First-principles data

Co2Pt2Ni7 in C2/m was studied in EAM (force field), where its lowest zone-center optical phonon frequency (negative if imaginary) equals 76.37 cm⁻¹.
Sn₂Pb₁₁Si in R3m, #160 was studied in PET-MAD-S 1.6 (machine-learned potential), where its enthalpy of formation equals 0.22 eV/atom.
Within r²SCAN, PbZn₅Te₆ in P3m1, #156 is found to have a conduction-band effective mass of 0.68 m_0.
Within HSE06, MgHgSi2As4 in Fmm2 (remark: doubtful: it includes the strain energy of another functional's geometry) is found to have an energy per atom referenced to the I4̄ atomic arrangement of 94.68 meV/atom.